DFT results

hydroxylated α-cristobalite SiO2(101) with 4.9 single silanols per nm², reaction O-Ni(acac)* + HCOOH → O-Ni(O2CH)* + Hacac (co-reactant's ligand exchange; following O-H* + Ni(acac)2 → O-Ni(acac)* + Hacac; the grafted Ni is bonded to one O and one OH of the surface), periodic surface cell, 1.63 nm²; r2SCAN+rVV10 (remark: not checked against measurements); pre-reaction adsorption energy, negative when bound: -1.31 eV; E(separated products) − E(separated reactants): 0.76 eV; reaction energy from separated reactants to separated products, best site found: 0.52 eV; pre-desorption reaction energy, from separated reactants to adsorbed products: -0.43 eV; desorption energy of the volatile product: 1.19 eV
clean (111) surface of silicon in its 2×2 adatom reconstruction, reaction In(CH3)3(g) → In(CH3)2* + CH3* (dissociative adsorption; In(CH3)2 goes to the Si rest atom and CH3 to the Si adatom) at an adatom and the nearest rest atom (bare Si and bare Si), periodic surface cell, 1.54 nm²; RPBE//r2SCAN+rVV10 (remark: not checked against measurements); pre-reaction adsorption energy, negative when bound: -0.20 eV; product energy referenced to the separated reactants: -1.88 eV